| formula | functional | remark | result |
|---|---|---|---|
| cubic Pd (100)/orthorhombic Ca2GeO4 (010) | r²SCAN+rVV10 | this method failed a lab check: work of separation | work of separation 1.01 J/m² |
| rhombohedral SrZrN2 (10-14)/rhombohedral InSe (0001) | r²SCAN+rVV10 | - | work of separation 0.46 J/m²; shortest distance across 3.16 Å |
| Ti(0001) on MgB-ended MgB2(10−14) (aluminium diboride structure) | r²SCAN+rVV10 | this method failed its lab check | work of separation 3.77 J/m²; work of adhesion (at most twice the metal's surface energy) 3.77 J/m²; contact angle 55 degrees |
| hexagonal Cr2AlC (0001)/hexagonal WN (0001) | r²SCAN+rVV10 | - | work of separation 7.72 J/m²; shortest distance across 2.66 Å; contact potential -0.60 eV |